First-principles data

Calculations on B on Ga's site at the perfect screw dislocation in GaAs in F-43m (Burgers vector 1/2⟨110⟩, line along ⟨110⟩, core structure: glide set, reconstructed with a double period, one defect per 16.0 Å of line) with DFT (r2SCAN) yield a nearest-neighbor distance of B at the dislocation core, charge state 0 of 2.12 Å, a Löwdin charge on B at the dislocation core in charge state 0 of -0.38 e, a lowest-energy site to core center distance (q = 0) of 4.5 Å and a ΔV/V (Voronoi) of its most favorable site in the clean core (q = 0) of -3.1 %.